HSE06 run on Ta5W4Cu (P4/mmm), (110) surface, 9.1 Å film (remark: doubtful: it includes the strain energy of another functional's geometry) finished: γ_surf = 2.97 J/m²
PET-MAD-S 1.6 (machine-learned potential) run on ordered Mg₀.₄Cd₀.₆Se₀.₄Te₀.₆(010) (#8), thickness t = 8.9 Å finished: γ_surf = 0.35 J/m²
WC run on SiTiZr(100) (#129), thickness t = 5.6 Å (remark: doubtful: it includes the strain energy of another functional's geometry) finished: γ_surf = 2.46 J/m²
HSE06 run on GaPt₂Zr₂(100) (#15), thickness t = 4.4 Å (remark: doubtful: it includes the strain energy of another functional's geometry) finished: γ_surf = 1.80 J/m²
PBEsol run on Pb₃SeTe₂(100) (#59), thickness t = 4.5 Å finished: γ_surf = 0.26 J/m²
SevenNet-l3i5 (machine-learned potential) run on Ag₂Cu(110) (#69), thickness t = 7.6 Å finished: γ_surf = 1.07 J/m²
HSE06 run on C₃Si₂W(010) (#44), thickness t = 4.8 Å (remark: doubtful: it includes the strain energy of another functional's geometry) finished: γ_surf = 1.51 J/m²
SOGGA run on Ni₄Ta₃(100) (#139), thickness t = 4.7 Å (remark: doubtful: it includes the strain energy of another functional's geometry) finished: γ_surf = 3.33 J/m²
HSE06 run on AlTa(112̄0) (#194), thickness t = 8.7 Å (remark: doubtful: it includes the strain energy of another functional's geometry) finished: γ_surf = 2.35 J/m²
HSE06 run on Sc₂Se₂Te(100) (#71), thickness t = 7.8 Å finished: γ_surf = 0.78 J/m²
r2SCAN run on C14 Mg2Lu (P63/mmc), (10-10) surface, 5.1 Å film finished: γ_surf = 1.00 J/m²
PET-MAD-S 1.6 (machine-learned potential) run on BiCaCu(110) (#216), thickness t = 7.0 Å finished: γ_surf = 0.81 J/m²